DFT results

- Co2 Ni1 Pt1 (space group I4/mmm, #139), (100)-oriented surface, 3.6 Å thick: HSE06 (remark: doubtful: the cells may be in different spin or electronic states, so their differences needn't come from the stated change) work function 4.59 eV
- W2C (space group P-31m), (11-20) surface, 10.4 Å film: BEEF-vdW work function 4.14 eV; vs experimental value: W2C (phase not stated): work function 4.58 eV (Richardson constant 190 A/cm2K2)
- Ni2CuAl4 (space group R3m), (11-20) surface, 4.1 Å film: vdW-DF2 work function 4.55 eV
- Sc3 Zr1, (0001) slab, with a thickness of about 8 Å: HSE12s work function 3.95 eV
- Al4 Co1 Cu1 Ru2, (110) slab, thickness of about 8 Å, with substitution of the outermost Al by Ni: HSE06 (remark: doubtful) work function 4.38 eV
- Ga2 Sc1 Zn2 (space group I4/mmm, #139), (100)-oriented surface, 3.9 Å thick: WC work function 4.04 eV
- As1 Pd1 Rh1 (space group P4/nmm, #129), (100)-oriented surface, 9.6 Å thick: MS-B86bl work function 4.59 eV
- MoAs (space group P-6m2), (11-20) surface, 5.0 Å film: rMS-RPBEl work function 4.45 eV
- As1 La1 O1 Ru1 (space group P4/nmm, #129), (100)-oriented surface, 6.1 Å thick: HSE06 work function 3.64 eV
- Ge2 Ni3 (space group R$\bar{3}$m, #166), (0001)-oriented surface, 18.3 Å thick: HISS work function 4.81 eV
- BaZn2 (space group Imma), (110) surface, 8.4 Å film: HSE06 work function 2.61 eV
- Ir2 Np1 Si2 (space group P4/nmm, #129), (100)-oriented surface, 6.1 Å thick: PBEsol (remark: not the ground state) work function 4.27 eV
- Ba8 Pd2 Pt3 (space group C2/m, #12), (110)-oriented surface, 7.6 Å thick: r2SCAN (remark: doubtful: the differences between the cells may be largely numerical noise or rounding) work function 2.24 eV
- Ag3 Pt1 (space group Pm$\bar{3}$m, #221), (311)-oriented surface, 4.8 Å thick: HSE03 (remark: doubtful) work function 4.34 eV
- Au4 In1 Mg1 Sc2, (11$\bar{2}$0) slab, film thickness ~12 Å, {110}-oriented with respect to the parent cubic axes: optB88-vdW work function 4.30 eV
- Mo2 N4 Ti1 V1 (space group P$\bar{6}$m2, #187), (11$\bar{2}$0)-oriented surface, 5.6 Å thick: PBEsol work function 3.76 eV
- UWC2 (space group Pnma), (001) surface, 5.5 Å film: HSE06 work function 5.03 eV
- Ir1 P1 Te1 (space group Pmn2$_1$, #31), (100)-oriented surface, 9.6 Å thick: TM work function 4.83 eV
- Ag1 Bi1 Ni3 Sn2 (space group Cm, #8), (010)-oriented surface, 4.2 Å thick: HSE06 work function 4.48 eV
- iridium monoboride (IrB) (space group Pnma, #62), (010)-oriented surface, 3.8 Å thick: PBEsol work function 5.23 eV
- Ag1 Al1 Co2 (space group P$\bar{6}$m2, #187), (11$\bar{2}$0)-oriented surface, 8.0 Å thick: PBEsol work function 4.29 eV
- Cu1 In2 La1 (space group Cmcm, #63), (110)-oriented surface, 8.3 Å thick: rMS-RPBEl work function 3.91 eV
- Cu1 Ir1, (100) slab, roughly 11 Å in thickness, a {111} face of the cubic parent, outermost copper substituted with platinum: PBEsol work function 5.69 eV
- Ca1 Pb1 (space group P4/mmm, #123), (110)-oriented surface, 10.1 Å thick: HSE06 (remark: doubtful) work function 2.89 eV
- Al2 Cu1 Se4 (space group I$\bar{4}$2m, #121), (101)-oriented surface, 9.5 Å thick: LDA work function 5.82 eV
- Co1 Ni2 Ru1 (space group P$\bar{6}$m2, #187), (11$\bar{2}$0)-oriented surface, 5.1 Å thick: WC work function 4.25 eV
- RuPd2NiGe2 (space group P42/nmc), (001) surface, 6.4 Å film: r2SCAN work function 4.65 eV
- Pd8 Pt2 Rh1 (space group C2/m, #12), (001)-oriented surface, 5.9 Å thick: r2SCAN work function 5.05 eV
- BaRh2Zn (space group R-3m), (11-20) surface, 11.1 Å film: HISS+SOC work function 3.04 eV
- Sc4HfAl2 (space group R-3m), (10-11) surface, 8.2 Å film: HSE06 work function 2.82 eV
- In1 N1 Ti2, (11$\bar{2}$0) slab, approximately 9 Å thick, indexed in the unit cell of the ordered structure: r2SCAN work function 3.68 eV
- V2Pt3S3Se7, neutral Se vacancy (site 6 of 7) in a sheet, 30-atom cell: r2SCAN (remark: doubtful) work function 5.55 eV